DFT results

We ran PBE on orthorhombic TBCCO-2201 (Cmce, #64) ((001) biaxial strain, ε = -0.8%) and found that its longest distance from Tl to its first shell of neighbours is 2.083 Å.